Q: What does HSE06 hybrid DFT give for rhombohedral HfBi$_2$CdO$_6$ (No. 146)?
A: The ΔE$_f$ is -1.89 eV/atom.

Q: What does r²SCAN+rVV10 give for Ti3Cr2Si2C7 (R3m) (remark: doubtful: it includes the strain energy of another functional's geometry)?
A: The ΔE$_f$ is -0.07 eV/atom.

Q: What does DFT-LDA give for LiCdSb (F-43m)?
A: The ΔE$_f$ is -0.39 eV/atom.

Task: estimate the GGA-PBEsol result for tetragonal Ba$_2$OTe (No. 129) (remark: doubtful: two programs disagree under PBEsol).
Answer: ΔE$_f$ -2.21 eV/atom